## C40 TiSi2 (P6222), (0001) surface, 4.4 Å film
DFT-LDA results
surface energy: 2.1 J m⁻²

## (10-10) Ti6CoS2 surface (P-62m, hexagonal), 5.8 Å slab
vdW-DF-cx results
remark: doubtful: it includes the strain energy of another functional's geometry
surface energy: 2.0 J m⁻²

## (110) V2FeNiSn2 surface (I-42d, tetragonal), 6.1 Å slab
DFT (PBEsol) results
remark: doubtful
surface energy: 2.1 J m⁻²

## (11-20) V3CoNi2Si3 surface (P3m1, trigonal), 7.4 Å slab
HSE06 hybrid DFT results
remark: doubtful: it includes the strain energy of another functional's geometry
surface energy: 1.7 J m⁻²

## (010) Mg2ZrIr3 surface (Cmmm, orthorhombic), 6.7 Å slab
r2SCAN+SOC results
surface energy: 2.3 J m⁻²

## (110) Cs2GeBr6 surface (Fm-3m, cubic), 15.1 Å slab
HSE03 results
remark: doubtful: it includes the strain energy of another functional's geometry
surface energy: 0.1 J m⁻²

## (010) SrCa2Te3 surface (Immm, orthorhombic), 16.1 Å slab
HSE06 hybrid DFT results
surface energy: 0.3 J m⁻²

## (010) Ta3MoAs3P surface (Cm, monoclinic), 5.0 Å slab
DFT (PBEsol) results
surface energy: 2.6 J m⁻²

## (001) Ti2Sn surface (I4/mmm, tetragonal), 18.0 Å slab
MACE-MPA-0 (machine-learned potential) results
surface energy: 2.3 J m⁻²

## (110) Ag2BiSbSe4 surface (Imma, orthorhombic), 5.7 Å slab
r2SCAN meta-GGA results
surface energy: 0.2 J m⁻²

## (10-10) NiIn6Bi2 surface (P-62m, hexagonal), 6.9 Å slab
DFT-LDA results
remark: doubtful: it includes the strain energy of another functional's geometry
surface energy: 0.5 J m⁻²

## (100) ordered TiTa0.5Nb0.5N2 surface (I4/mmm, tetragonal), 4.3 Å slab
HSE06 hybrid DFT results
remark: doubtful: it includes the strain energy of another functional's geometry
surface energy: 1.3 J m⁻²

## (11-20) ScTe surface (P63/mmc, hexagonal), 4.1 Å slab
HSE06 hybrid DFT results
remark: doubtful: it includes the strain energy of another functional's geometry
surface energy: 0.4 J m⁻²

## (100) UNi2As2 surface (P4/nmm, tetragonal), 6.2 Å slab
MACE-MPA-0 (machine-learned potential) results
surface energy: 0.9 J m⁻²

## (100) Rh3Ni surface (I4/mmm, tetragonal), 3.7 Å slab
HSE06 hybrid DFT results
remark: doubtful: it includes the strain energy of another functional's geometry
surface energy: 2.1 J m⁻²

## (001) Pt4Cu5Al surface (P-1, triclinic), 11.5 Å slab
r2SCAN+SOC results
remark: doubtful: it includes the strain energy of another functional's geometry
surface energy: 1.9 J m⁻²

## (10-10) Mg4Rh2Ag3 surface (P-3m1, trigonal), 11.5 Å slab
r2SCAN meta-GGA results
surface energy: 1.5 J m⁻²

## (001) Mg6Pt5Ag surface (P2/m, monoclinic), 6.8 Å slab
HISS results
remark: doubtful: it includes the strain energy of another functional's geometry
surface energy: 1.3 J m⁻²

## (11-20) CsCdBiBr6 surface (P312, trigonal), 3.6 Å slab
r2SCAN+D3(BJ)-ATM+SOC results
remark: doubtful: it includes the strain energy of another functional's geometry
surface energy: 0.2 J m⁻²

## (100) Ti4Fe surface (I4/m, tetragonal), 3.5 Å slab
vdW-DF-cx results
remark: doubtful: it includes the strain energy of another functional's geometry
surface energy: 2.4 J m⁻²

## RhGa3 (P42/mnm), (100) surface, 9.7 Å film
r2SCAN meta-GGA results
surface energy: 1.4 J m⁻²

## (010) Ba2PtPd surface (P21/m, monoclinic), 6.9 Å slab
r2SCAN meta-GGA results
surface energy: 0.6 J m⁻²

## (010) La2YRhPd2Sn3 surface (Amm2, orthorhombic), 19.6 Å slab
HSE06 hybrid DFT results
remark: doubtful: it includes the strain energy of another functional's geometry
surface energy: 1.1 J m⁻²

## Mg3Au2Zn (P4/mmm), (110) surface, 11.7 Å film
DFT (PBEsol) results
surface energy: 0.9 J m⁻²

## (110) RuIrCuAl surface (P4mm, tetragonal), 4.0 Å slab
HSE06 hybrid DFT results
remark: doubtful: it includes the strain energy of another functional's geometry
surface energy: 2.2 J m⁻²

## Sb5Se8 (F-43m), (001) surface, 17.5 Å film
rev-vdW-DF2 results
remark: doubtful: it includes the strain energy of another functional's geometry
surface energy: 0.2 J m⁻²

## (10-10) V2CrB6 surface (P6/mmm, hexagonal), 13.3 Å slab
SevenNet-0 (machine-learned potential) results
surface energy: 2.5 J m⁻²

## (001) Mn6Co5Pt surface (Immm, orthorhombic), 6.1 Å slab
SevenNet-0 (machine-learned potential) results
surface energy: 1.6 J m⁻²

## (001) Nb6Mo5Cu surface (Immm, orthorhombic), 6.7 Å slab
HSE06 hybrid DFT results
remark: doubtful: it includes the strain energy of another functional's geometry
surface energy: 3.0 J m⁻²

## (10-10) Ta2RuN3 surface (P-62m, hexagonal), 8.9 Å slab
HSE12 results
remark: doubtful: it includes the strain energy of another functional's geometry
surface energy: 3.4 J m⁻²

## (110) C54 TiGe2 surface (Fddd, orthorhombic), 4.3 Å slab
r2SCAN meta-GGA results
surface energy: 1.4 J m⁻²

## ScInZnSe3 (P21/m), (010) surface, 7.7 Å film
WC results
remark: doubtful: it includes the strain energy of another functional's geometry
surface energy: 0.5 J m⁻²